1. LiAg5Sc2Bi4 (space group C2/m): PET-MAD-S 1.6 (machine-learned potential) bulk modulus 59 GPa
2. RbLiTeCl6 (space group P312), (11-20) surface, 9.9 Å film: PBEsol electron affinity 4.6 eV